DFT results

We ran r²SCAN on TaFeNiRu [No. 47] and found that its calculated band gap with spin-orbit coupling is 0.00 eV.

When La2Ir5Ga2 [R-3m] is calculated with r²SCAN, the calculated band gap with spin-orbit coupling is 0.00 eV.

When HfZrAs2S2 [No. 44] is calculated with HSE, the calculated band gap with spin-orbit coupling is 0.00 eV.

We ran r²SCAN on Cu4Au4Ge [No. 139] and found that its calculated band gap with spin-orbit coupling is 0.00 eV.

When Fr3Rb2(O2)4 [No. 12] is calculated with r2SCAN+rVV10, the calculated band gap with spin-orbit coupling is 0.00 eV.

We ran r²SCAN on Th6AsSe2S3 [C2/m] and found that its calculated band gap with spin-orbit coupling is 0.00 eV.

When Ta3W2Ru [No. 123] is calculated with r²SCAN, the calculated band gap with spin-orbit coupling is 0.00 eV.

When LaYBi2 [No. 166] is calculated with HSE, the calculated band gap with spin-orbit coupling is 0.00 eV.

When LuAgSn [No. 186] is calculated with HSE, the calculated band gap with spin-orbit coupling is 0.00 eV.

We ran r²SCAN on Ru2AlSn [No. 123] and found that its calculated band gap with spin-orbit coupling is 0.00 eV.

We ran HSE on AgRhTe4 [P2/m] and found that its calculated band gap with spin-orbit coupling is 0.00 eV.

We ran r²SCAN on Ti2TaRu5B2 [No. 127] and found that its calculated band gap with spin-orbit coupling is 0.00 eV.